Simulation summary

According to PBEsol, Zr2Nb2AlGa (Cmcm) (remark: doubtful: the cell and its end members may not have kept one structure) has an energy of mixing from ZrNbGa and ZrNbAl in the I4/mmm structure of 2.021 meV/atom.